Simulation summary

* the reaction CH3CHO* → CH2CHO* + H* on Ru(0001): rev-vdW-DF2 (remark: not checked against measurements) energy of reaction with all species adsorbed separately -0.50 eV
* reaction cyclo[C(CH2CH3)CH2CHCHCHCH]* → PhEt* + H* on Mo(111), PhEt: ethylbenzene: RPBE//rev-vdW-DF2 (remark: not checked against measurements) energy of reaction with all species adsorbed separately -0.31 eV
* reaction C2H2* + O* → CHC* + OH* on the Ir(211) surface: r2SCAN+rVV10//rev-vdW-DF2 (remark: not checked against measurements) energy of reaction with all species adsorbed separately -0.11 eV
* reaction chain-C6* → CCCCC* + C* on Ni-terminated δ-Ni2Si(100) (axes b < a < c), chain-C6: a chain of bare carbon atoms: rev-vdW-DF2 (remark: not checked against measurements) energy of reaction with all species adsorbed separately 0.96 eV
* bare tungsten(110), reaction [C4H7O]* + Ru(tmm)(CO)3 → [C4H7O]Ru(tmm)(CO)2* + CO (Ru(tmm)(CO)3 = tricarbonyl(trimethylenemethane)ruthenium) at a full inhibitor layer of butanal (bound by butanal → C4H7O* + ½ H2; 4.0 per nm²), less one molecule per cell,, 1.48 nm² periodic slab model: r2SCAN+rVV10 (remark: not checked against measurements) E(adsorbed products) − E(separated reactants) -0.77 eV, overall reaction energy, separated reactants to separated products 0.68 eV
* pristine (100) surface of TiN, reaction Ru(chd)(CO)3 → C9H7O3Ru* + H* (by C-H scission, with the H going to the surface's N; Ru(chd)(CO)3 = tricarbonyl(1,3-cyclohexadiene)ruthenium), 1.16 nm² periodic slab model: r2SCAN+rVV10 (remark: not checked against measurements) E(adsorbed products) − E(separated reactants) -0.51 eV
* amorphous-phase HfO2, θ(F) = 6.7 nm⁻², etch step *HfF4 + HF(g) → *HfF4-F + H (on 1 O) (HF splitting its H-F bond), initial bond lengths at one Hf site: Hf–O 1.96, 2.03, 2.03 Å, Hf–F 2.16, 2.18, 2.25, 2.43 Å, cell area 1.19 nm²: HSE06-D3(BJ)//r2SCAN+rVV10 (remark: not checked against measurements; one patch of a glass that a learned potential made; one site of one small amorphous model; other bonds change too; the product isn't quite the equation's; the surface is metastable, as it has a lower form) reaction energy referenced to the separated reactants -0.78 eV
* the reaction Ti(CH3)Cl3* → Ti(CH3)Cl2* + Cl* on Al-terminated γ-TiAl(110): r2SCAN+rVV10//rev-vdW-DF2 (remark: this method puts whole depositions too far uphill; the energy of spin polarization is rev-vdW-DF2's; the slab's lower magnetic state isn't used) energy of reaction with all species adsorbed separately 0.57 eV
* CH(a) → C(a) + H(a) step on a NbSi2(10-12) slab with Si termination: rev-vdW-DF2 (remark: not checked against measurements) energy of reaction with all species adsorbed separately 0.58 eV
* reaction of Al(CH3CH(CH2)CH3)3* with TiBr4* to form Al(CH3CH(CH2)CH3)3Br* and TiBr3* on Al-terminated Al3Ti(110): r2SCAN+rVV10//rev-vdW-DF2 (remark: this method puts whole depositions too far uphill; may include the slab's own magnetism; the program warned about an electronic state) energy of reaction with all species adsorbed separately 0.18 eV
* decomposition of adsorbed SiHBr3 to adsorbed SiBr3 and adsorbed H on the silicon-terminated (10-11) face of hexagonal MoSi2: optB88-vdW//rev-vdW-DF2 (remark: not checked against measurements; the surface itself rearranges) energy of reaction with all species adsorbed separately -0.73 eV
* a-SiO2 slab with 4.1 surface OH per nm², reaction O-H* + MoCl5 → O-MoCl4* + HCl at a full inhibitor layer of methanesulfonic acid (bound by MeSO3H + OH* → CH3SO3* + H2O; 3.4 per nm²), less one molecule per cell,, 1.45 nm² periodic slab model: optB88-vdW//r2SCAN+rVV10 (remark: not checked against measurements; one patch of a glass that a learned potential made; the slab has a lower form) E(adsorbed products) − E(separated reactants) 0.47 eV
* Al(C2H5)3I* fragmentation step giving Al(C2H5)2I* + C2H5* on an Al3Sc(111) slab with an Al/Sc mixed termination: rev-vdW-DF2 (remark: this method puts whole depositions too far uphill; an adsorbate has partly split) energy of reaction with all species adsorbed separately -0.72 eV
* bond cleavage in CH3CHC* yielding CH2CHC* + H* on ε-TaN(10-11) terminated by N atoms: rev-vdW-DF2 (remark: not checked against measurements) energy of reaction with all species adsorbed separately -0.76 eV
* CH2CHCH2(a) → CH2CHCH(a) + H(a) on the Si-terminated (111) face of CoSi2: optB88-vdW//rev-vdW-DF2 (remark: not checked against measurements) energy of reaction with all species adsorbed separately -0.05 eV
* decomposition of surface-bound SiHCl to surface-bound SiCl and hydrogen adatom on Ni(111): r2SCAN+rVV10//rev-vdW-DF2 (remark: not checked against measurements) energy of reaction with all species adsorbed separately -0.61 eV